{"formula": "Sr2Zn3InSn4", "sg": "P-4m2, No. 115", "xc": "r2SCAN", "DOS at the Fermi level [per eV per atom]": 0.16}